IrCo2Al, (110) film, about 7 Å thick, with Cu for the outermost Al by GGA-PBEsol -> net magnetic moment 0.4 μB/atom